DFT results

Formula, Space group, Case, Functional, Remark, Result, lab value
MgOs₃B₄, "Cmcm, #63", positive charge carriers (holes), HSE06 + SOC, -, absolute Seebeck coefficient S(T = 300 K) at doping level N = 1e+18 cm⁻³ 0 μV K⁻¹; absolute Seebeck coefficient S(T = 300 K) at doping level N = 1e+19 cm⁻³ 0 μV K⁻¹; absolute Seebeck coefficient S(T = 300 K) at doping level N = 1e+20 cm⁻³ 0 μV K⁻¹; absolute Seebeck coefficient S(T = 300 K) at doping level N = 1e+21 cm⁻³ -4 μV K⁻¹, -
β-FeSe, P4/nmm, -, HSE06+D3, D3 may have made this false; it relaxed far from the starting structure, lattice parameter along the a axis 4.124 angstrom; length of lattice vector c 4.819 angstrom, "a = 3.773, c = 5.529 Å (tetragonal, LiOH type, Fe-rich, 43.8 at.% Se)"